Simulation summary

[HSE06+SOC] Ga0.75In0.25Sb/Ga0.4375Al0.5625Sb heterojunction on InP0.3125Sb0.6875(001): CBM of Ga0.4375Al0.5625Sb relative to Ga0.75In0.25Sb = 0.590 eV, VBM of Ga0.75In0.25Sb relative to Ga0.4375Al0.5625Sb = 0.211 eV, theoretical band gap E_g of Ga0.75In0.25Sb = 0.0990 eV, theoretical band gap E_g of Ga0.4375Al0.5625Sb = 0.901 eV
[HSE06+SOC] Sn0.03125Si0.96875/Ge0.34375Si0.65625 heterojunction on Si(001): CBM of Ge0.34375Si0.65625 relative to Sn0.03125Si0.96875 = 0.123 eV, VBM of Sn0.03125Si0.96875 relative to Ge0.34375Si0.65625 = -0.219 eV, theoretical band gap E_g of Sn0.03125Si0.96875 = 0.971 eV, theoretical band gap E_g of Ge0.34375Si0.65625 = 0.875 eV
[HSE06+SOC] MgTe0.0625S0.9375/ZnSe heterojunction on GaAs(001): CBM of ZnSe relative to MgTe0.0625S0.9375 = -0.492 eV, VBM of MgTe0.0625S0.9375 relative to ZnSe = -0.821 eV, theoretical band gap E_g of MgTe0.0625S0.9375 = 3.63 eV, theoretical band gap E_g of ZnSe = 2.32 eV
[a dielectric-dependent hybrid+SOC] SrSnO3/KTaO3 heterojunction on SrSnO3(001) (remark: this method failed a lab check: barrier for electrons): CBM of KTaO3 relative to SrSnO3 = -0.124 eV
[HSE06+SOC] GaSb0.4375As0.5625/GaSb0.8125As0.1875 heterojunction on InP(001): CBM of GaSb0.8125As0.1875 relative to GaSb0.4375As0.5625 = 0.253 eV, VBM of GaSb0.4375As0.5625 relative to GaSb0.8125As0.1875 = -0.314 eV, theoretical band gap E_g of GaSb0.4375As0.5625 = 0.690 eV, theoretical band gap E_g of GaSb0.8125As0.1875 = 0.630 eV
[HSE06+SOC] In0.3125Al0.6875As0.1875P0.8125/GaAs heterojunction on GaAs(110): CBM of GaAs relative to In0.3125Al0.6875As0.1875P0.8125 = -0.0738 eV, VBM of In0.3125Al0.6875As0.1875P0.8125 relative to GaAs = -0.725 eV, theoretical band gap E_g of In0.3125Al0.6875As0.1875P0.8125 = 2.10 eV, theoretical band gap E_g of GaAs = 1.30 eV
[HSE06+SOC] In0.25Al0.75As0.125Sb0.875/In0.6875Ga0.3125As0.5625Sb0.4375 heterojunction on GaSb(001): CBM of In0.6875Ga0.3125As0.5625Sb0.4375 relative to In0.25Al0.75As0.125Sb0.875 = -1.14 eV, VBM of In0.25Al0.75As0.125Sb0.875 relative to In0.6875Ga0.3125As0.5625Sb0.4375 = -0.0620 eV, theoretical band gap E_g of In0.25Al0.75As0.125Sb0.875 = 1.37 eV, theoretical band gap E_g of In0.6875Ga0.3125As0.5625Sb0.4375 = 0.178 eV
[HSE06+SOC] In0.5625Al0.4375P/AlAs on AlAs(110): CBM of AlAs relative to In0.5625Al0.4375P = -0.00277 eV, VBM of In0.5625Al0.4375P relative to AlAs = -0.140 eV, theoretical band gap E_g of In0.5625Al0.4375P = 2.13 eV, theoretical band gap E_g of AlAs = 1.99 eV
[HSE06+SOC] In0.9375Al0.0625As0.875Sb0.125/In0.6875Al0.3125As0.75Sb0.25 heterojunction on GaSb(001): CBM of In0.6875Al0.3125As0.75Sb0.25 relative to In0.9375Al0.0625As0.875Sb0.125 = 0.361 eV, VBM of In0.9375Al0.0625As0.875Sb0.125 relative to In0.6875Al0.3125As0.75Sb0.25 = -0.00617 eV, theoretical band gap E_g of In0.9375Al0.0625As0.875Sb0.125 = 0.250 eV, theoretical band gap E_g of In0.6875Al0.3125As0.75Sb0.25 = 0.605 eV
[HSE06+SOC] In0.1875Al0.8125As0.1875Sb0.8125/AlAs0.0625Sb0.9375 on GaSb(001): CBM of AlAs0.0625Sb0.9375 relative to In0.1875Al0.8125As0.1875Sb0.8125 = 0.00300 eV, VBM of In0.1875Al0.8125As0.1875Sb0.8125 relative to AlAs0.0625Sb0.9375 = 0.0419 eV, theoretical band gap E_g of In0.1875Al0.8125As0.1875Sb0.8125 = 1.46 eV, theoretical band gap E_g of AlAs0.0625Sb0.9375 = 1.50 eV
[HSE06+SOC] Ga0.25Al0.75As/Al0.875In0.125As heterojunction on GaAs(001): CBM of Al0.875In0.125As relative to Ga0.25Al0.75As = -0.106 eV, VBM of Ga0.25Al0.75As relative to Al0.875In0.125As = 0.0142 eV, theoretical band gap E_g of Ga0.25Al0.75As = 1.96 eV, theoretical band gap E_g of Al0.875In0.125As = 1.87 eV
[HSE06+SOC] Ga0.5In0.5As/Zn0.125Mg0.875S0.0625Se0.9375 heterojunction on Ga0.5In0.5As(110) (remark: this method failed a lab check: barrier for electrons): CBM of Zn0.125Mg0.875S0.0625Se0.9375 relative to Ga0.5In0.5As = 0.872 eV
[HSE06+SOC] GaAs/In0.5Al0.125Ga0.375As0.5P0.5 heterojunction on GaAs(001): CBM of In0.5Al0.125Ga0.375As0.5P0.5 relative to GaAs = -0.0157 eV, VBM of GaAs relative to In0.5Al0.125Ga0.375As0.5P0.5 = 0.176 eV, theoretical band gap E_g of GaAs = 1.30 eV, theoretical band gap E_g of In0.5Al0.125Ga0.375As0.5P0.5 = 1.46 eV
[HSE06+SOC] Ge0.84375Si0.15625/Ge0.375Si0.625 heterojunction on Si(001): CBM of Ge0.375Si0.625 relative to Ge0.84375Si0.15625 = -0.190 eV, VBM of Ge0.84375Si0.15625 relative to Ge0.375Si0.625 = 0.495 eV, theoretical band gap E_g of Ge0.84375Si0.15625 = 0.552 eV, theoretical band gap E_g of Ge0.375Si0.625 = 0.856 eV
[HSE06+SOC] ZnS0.0625Se0.8125Te0.125/ZnSe0.9375S0.0625 heterojunction on ZnS0.0625Se0.8125Te0.125(110): CBM of ZnSe0.9375S0.0625 relative to ZnS0.0625Se0.8125Te0.125 = -0.0503 eV, VBM of ZnS0.0625Se0.8125Te0.125 relative to ZnSe0.9375S0.0625 = 0.242 eV, theoretical band gap E_g of ZnS0.0625Se0.8125Te0.125 = 2.07 eV, theoretical band gap E_g of ZnSe0.9375S0.0625 = 2.26 eV
[a dielectric-dependent hybrid+SOC] CaHfO3/BaSn0.75Ti0.25O3 on SrHfO3(001) (remark: this method failed a lab check: barrier for electrons): CBM of BaSn0.75Ti0.25O3 relative to CaHfO3 = -2.19 eV
[a dielectric-dependent hybrid+SOC] β-Ga0.75Al1.25O3/β-Ga1.75Al0.25O3 heterojunction on β-Ga1.75Al0.25O3(010): CBM of β-Ga1.75Al0.25O3 relative to β-Ga0.75Al1.25O3 = -1.04 eV, theoretical band gap E_g of β-Ga0.75Al1.25O3 = 6.45 eV, theoretical band gap E_g of β-Ga1.75Al0.25O3 = 5.31 eV
[HSE06+SOC] In0.25Al0.25Ga0.5As0.3125P0.6875/Ga0.75Al0.25P heterojunction on GaAs0.5P0.5(001): CBM of Ga0.75Al0.25P relative to In0.25Al0.25Ga0.5As0.3125P0.6875 = -0.143 eV, VBM of In0.25Al0.25Ga0.5As0.3125P0.6875 relative to Ga0.75Al0.25P = 0.191 eV, theoretical band gap E_g of In0.25Al0.25Ga0.5As0.3125P0.6875 = 1.96 eV, theoretical band gap E_g of Ga0.75Al0.25P = 2.01 eV
[HSE06+SOC] Al0.0625Ga0.9375P0.375Sb0.625/GaSb0.75P0.25 heterojunction on InP(001): CBM of GaSb0.75P0.25 relative to Al0.0625Ga0.9375P0.375Sb0.625 = -0.0433 eV, VBM of Al0.0625Ga0.9375P0.375Sb0.625 relative to GaSb0.75P0.25 = -0.166 eV, theoretical band gap E_g of Al0.0625Ga0.9375P0.375Sb0.625 = 1.07 eV, theoretical band gap E_g of GaSb0.75P0.25 = 0.858 eV
[HSE06+SOC] Cd0.9375Zn0.0625Te/Mg0.3125Cd0.6875Te heterojunction on CdTe(001): CBM of Mg0.3125Cd0.6875Te relative to Cd0.9375Zn0.0625Te = 0.256 eV, VBM of Cd0.9375Zn0.0625Te relative to Mg0.3125Cd0.6875Te = 0.201 eV, theoretical band gap E_g of Cd0.9375Zn0.0625Te = 1.27 eV, theoretical band gap E_g of Mg0.3125Cd0.6875Te = 1.73 eV
[a dielectric-dependent hybrid+SOC] β-Ga1.5In0.5O3/β-Ga1.75In0.25O3 heterojunction on β-Ga1.5In0.5O3(−201): CBM of β-Ga1.75In0.25O3 relative to β-Ga1.5In0.5O3 = -0.0193 eV, theoretical band gap E_g of β-Ga1.5In0.5O3 = 4.42 eV, theoretical band gap E_g of β-Ga1.75In0.25O3 = 4.52 eV
[HSE06+SOC] Si0.125Ge0.875/Si0.875Ge0.125 on Si0.75Ge0.25(001): CBM of Si0.875Ge0.125 relative to Si0.125Ge0.875 = -0.388 eV, VBM of Si0.125Ge0.875 relative to Si0.875Ge0.125 = 0.730 eV, theoretical band gap E_g of Si0.125Ge0.875 = 0.654 eV, theoretical band gap E_g of Si0.875Ge0.125 = 0.997 eV
[HSE06+SOC] GaAs/GaP heterojunction on GaAs0.8125P0.1875(001): CBM of GaP relative to GaAs = 0.00404 eV, VBM of GaAs relative to GaP = 0.364 eV, theoretical band gap E_g of GaAs = 1.35 eV, theoretical band gap E_g of GaP = 1.72 eV
[HSE06+SOC] Sn0.0625Si0.9375/Ge0.6875Si0.3125 heterojunction on Si0.5Ge0.5(001): CBM of Ge0.6875Si0.3125 relative to Sn0.0625Si0.9375 = 0.421 eV, VBM of Sn0.0625Si0.9375 relative to Ge0.6875Si0.3125 = -0.388 eV, theoretical band gap E_g of Sn0.0625Si0.9375 = 0.859 eV, theoretical band gap E_g of Ge0.6875Si0.3125 = 0.892 eV